Computed values

[LAK on r²SCAN geometries] a-In–Ga–Zn–O with cation ratio In:Ga:Zn = 1:4:1, Ga atom (bonded to 4 O at 1.80 to 1.87 Å) (the higher in coupling of 2 such), quenched sample no. 6, free of defects (remark: such values missed their lab check; a learned potential made the glass): nuclear quadrupole coupling constant C_Q of ⁷¹Ga = 18.1 MHz
[r²SCAN ΔSCF on r²SCAN+rVV10 geometries] HfO2(-111) (monoclinic, fluorinated, F coverage 18.3 nm⁻²), C atom (bonded to 2 O and C) of intact adsorbed EtCOOH, θ = 0.76 nm⁻² (remark: its lab check passed, but had no case like this; the surface is metastable, as it has a lower form; a bond of the surface opens; less sure, as electrons probably drifted into a level that the hole pulls down): C 1s binding energy (referenced to the vacuum level of the adsorbate-free surface, calibrated to one measured line) = 296.03 eV